Simulation summary

Compound; Space group; Theory; Result
RuNiSrAs2; I-4m2; HSE06; "highest Ni on-site moment magnitude within atom-centered spheres 0.52 μ_B; highest Ru on-site moment magnitude within atom-centered spheres 0.24 μ_B"
Fe2B2O5; P1; HSE06; highest Fe on-site moment magnitude within atom-centered spheres 3.45 μ_B
LaMn3Rh4O12; Im-3; HSE06; highest Mn on-site moment magnitude within atom-centered spheres 3.36 μ_B
MnWO3F2; Cmcm; HSE06; highest Mn on-site moment magnitude within atom-centered spheres 4.18 μ_B
Cu2CeCsCl8; C2/m; HSE06; "highest Ce on-site moment magnitude within atom-centered spheres 0.99 μ_B; highest Cu on-site moment magnitude within atom-centered spheres 0.67 μ_B"
PdCs3O2; Pnnm; HSE06; "highest Pd on-site moment magnitude within atom-centered spheres 0.50 μ_B; highest O on-site moment magnitude within atom-centered spheres 0.21 μ_B"
FeCuBaF7; Cc; HSE06; "highest Fe on-site moment magnitude within atom-centered spheres 4.06 μ_B; highest Cu on-site moment magnitude within atom-centered spheres 0.81 μ_B; highest F on-site moment magnitude within atom-centered spheres 0.12 μ_B"
GaRuFeNb; F-43m; HSE06; "highest Fe on-site moment magnitude within atom-centered spheres 2.61 μ_B; highest Nb on-site moment magnitude within atom-centered spheres 0.10 μ_B"
MnBr2·2H2O; C2/m; HSE06; highest Mn on-site moment magnitude within atom-centered spheres 4.21 μ_B
MoLiRbCl6; C2; HSE06; highest Mo on-site moment magnitude within atom-centered spheres 1.39 μ_B
NiBiRbBr6; P312; HSE06; highest Ni on-site moment magnitude within atom-centered spheres 1.67 μ_B
Cs2LiCeBr6; Fm-3m; HSE06; highest Ce on-site moment magnitude within atom-centered spheres 0.99 μ_B
Tl2Mn3Br8; C2/m; HSE06; highest Mn on-site moment magnitude within atom-centered spheres 4.55 μ_B
PuFeSrO6; P-31c; HSE06; "highest Fe on-site moment magnitude within atom-centered spheres 4.01 μ_B; highest Pu on-site moment magnitude within atom-centered spheres 1.30 μ_B"
Ti4PuCa3O12; Pm; HSE06; "highest Pu on-site moment magnitude within atom-centered spheres 4.42 μ_B; highest Ti on-site moment magnitude within atom-centered spheres 0.23 μ_B"
U2CaBa3O9; P-3m1; HSE06; highest U on-site moment magnitude within atom-centered spheres 0.86 μ_B